We ran DFT-r2SCAN on a Zn atom (bonded to 4 O; 1.78 Å from the defect) at an O vacancy holding one H (charge +1; as H on metal; the missing O was bonded to 1 In and 2 Zn; nearest metals Zn at 1.8 Å, In at 2.2 Å, Zn at 2.3 Å, In at 2.8 Å and Ga at 3.1 Å) in amorphous InGaZnO4 (cooled at 270 K/ps) (remark: not checked against measurements; a learned potential made the glass; includes a lasting rearrangement of the glass; without the cell's charged background, about 0.2 eV higher per unit of positive charge; with the core hole its sign may differ) and found that its initial-state Zn 1s core-level shift (CLS) from the mean Zn binding energy in the defect-free film is 0.45 eV and its Zn 1s binding energy shift without final-state effects, relative to the same atom in the absence of the defect is 0.23 eV.